Q: What does r2SCAN give for CPV₂ MAX phase in P6₃/mmc?
A: The average vibrational frequency of the vanadium atoms is 272 1/cm, the average vibrational frequency of the carbon atoms is 600 1/cm and the average vibrational frequency of the phosphorus atoms is 338 1/cm.

Task: estimate the r2SCAN result for TaB in Cmcm.
Answer: average vibrational frequency of the tantalum atoms 177 1/cm and average vibrational frequency of the boron atoms 578 1/cm

Task: estimate the r2SCAN result for Ba₂BiO₅Rb in Immm.
Answer: average vibrational frequency of the rubidium atoms 64 1/cm, average vibrational frequency of the barium atoms 111 1/cm, average vibrational frequency of the bismuth atoms 156 1/cm and average vibrational frequency of the oxygen atoms 323 1/cm

Task: estimate the r2SCAN+U result for clinopyroxene CaCoO₆Si₂.
Answer: average vibrational frequency of the calcium atoms 212 1/cm, average vibrational frequency of the cobalt atoms 212 1/cm, average vibrational frequency of the silicon atoms 584 1/cm and average vibrational frequency of the oxygen atoms 504 1/cm

Q: What does r2SCAN give for F₅O₂Sc₃ in Pnma?
A: The average vibrational frequency of the scandium atoms is 290 1/cm, the average vibrational frequency of the oxygen atoms is 466 1/cm and the average vibrational frequency of the fluorine atoms is 307 1/cm.

Q: What does r2SCAN+rVV10 give for C₄H₁₄O₆P₂Sn in P2₁/c?
A: The average vibrational frequency of the tin atoms is 156 1/cm, the average vibrational frequency of the hydrogen atoms is 1591 1/cm, the average vibrational frequency of the carbon atoms is 677 1/cm, the average vibrational frequency of the phosphorus atoms is 574 1/cm and the average vibrational frequency of the oxygen atoms is 486 1/cm.

Q: What does r2SCAN give for CaO₂Sr in I4₁/amd?
A: The average vibrational frequency of the strontium atoms is 156 1/cm, the average vibrational frequency of the calcium atoms is 215 1/cm and the average vibrational frequency of the oxygen atoms is 318 1/cm.

Task: estimate the r2SCAN result for HoPt2In in P63/mmc.
Answer: average vibrational frequency of the holmium atoms 101 1/cm, average vibrational frequency of the platinum atoms 92 1/cm and average vibrational frequency of the indium atoms 134 1/cm

Task: estimate the r2SCAN+U result for F₄NiZn in P1̄.
Answer: average vibrational frequency of the zinc atoms 186 1/cm, average vibrational frequency of the nickel atoms 216 1/cm and average vibrational frequency of the fluorine atoms 302 1/cm

Q: What does r2SCAN give for Cu₇Ni in Fm3̄m?
A: The average vibrational frequency of the nickel atoms is 191 1/cm and the average vibrational frequency of the copper atoms is 178 1/cm.

Q: What does r2SCAN give for BaBiLaO₆Sr in Pc?
A: The average vibrational frequency of the barium atoms is 100 1/cm, the average vibrational frequency of the strontium atoms is 158 1/cm, the average vibrational frequency of the lanthanum atoms is 122 1/cm, the average vibrational frequency of the bismuth atoms is 159 1/cm and the average vibrational frequency of the oxygen atoms is 348 1/cm.

Task: estimate the r2SCAN result for silicon dioxide in P2₁/c.
Answer: average vibrational frequency of the silicon atoms 612 1/cm and average vibrational frequency of the oxygen atoms 542 1/cm

Task: estimate the r2SCAN+rVV10 result for Ba4SnSb4 in P42/nmc.
Answer: average vibrational frequency of the barium atoms 74 1/cm, average vibrational frequency of the tin atoms 129 1/cm and average vibrational frequency of the antimony atoms 88 1/cm

Q: What does r2SCAN give for Na2Cu3Ge4O12 in P-1?
A: The average vibrational frequency of the sodium atoms is 203 1/cm, the average vibrational frequency of the copper atoms is 210 1/cm, the average vibrational frequency of the germanium atoms is 294 1/cm and the average vibrational frequency of the oxygen atoms is 465 1/cm.

Q: What does r2SCAN give for F₁₁YZr₂ in Ibam?
A: The average vibrational frequency of the yttrium atoms is 196 1/cm, the average vibrational frequency of the zirconium atoms is 262 1/cm and the average vibrational frequency of the fluorine atoms is 291 1/cm.

Task: estimate the r2SCAN result for antipolar orthorhombic hafnium dioxide.
Answer: average vibrational frequency of the hafnium atoms 166 1/cm and average vibrational frequency of the oxygen atoms 470 1/cm

Task: estimate the r2SCAN+U result for alpha-sodium ferrite.
Answer: average vibrational frequency of the sodium atoms 233 1/cm, average vibrational frequency of the iron atoms 242 1/cm and average vibrational frequency of the oxygen atoms 415 1/cm

Q: What does r2SCAN+rVV10 give for Cr₃GaTe₈Zn₂ in R3̄m?
A: The average vibrational frequency of the zinc atoms is 134 1/cm, the average vibrational frequency of the gallium atoms is 124 1/cm, the average vibrational frequency of the chromium atoms is 209 1/cm and the average vibrational frequency of the tellurium atoms is 114 1/cm.

Task: estimate the r2SCAN result for elpasolite Cs₂CuF₆K.
Answer: average vibrational frequency of the cesium atoms 66 1/cm, average vibrational frequency of the potassium atoms 155 1/cm, average vibrational frequency of the copper atoms 281 1/cm and average vibrational frequency of the fluorine atoms 254 1/cm

Task: estimate the r2SCAN result for aluminum trifluoride in P4/nmm.
Answer: average vibrational frequency of the aluminum atoms 465 1/cm and average vibrational frequency of the fluorine atoms 355 1/cm

Q: What does r2SCAN give for silicon pyrophosphate in P2₁/c?
A: The average vibrational frequency of the silicon atoms is 487 1/cm, the average vibrational frequency of the phosphorus atoms is 668 1/cm and the average vibrational frequency of the oxygen atoms is 579 1/cm.

Q: What does r2SCAN+U give for Ca4VF10 in C2/m?
A: The average vibrational frequency of the calcium atoms is 231 1/cm, the average vibrational frequency of the vanadium atoms is 213 1/cm and the average vibrational frequency of the fluorine atoms is 277 1/cm.

Task: estimate the r2SCAN+U result for Ce(CO3)F in P-62c.
Answer: average vibrational frequency of the cerium atoms 136 1/cm, average vibrational frequency of the carbon atoms 1011 1/cm, average vibrational frequency of the oxygen atoms 502 1/cm and average vibrational frequency of the fluorine atoms 287 1/cm

Task: estimate the r2SCAN+rVV10 result for Al₂Te₅ in C2/m.
Answer: average vibrational frequency of the aluminum atoms 268 1/cm and average vibrational frequency of the tellurium atoms 96 1/cm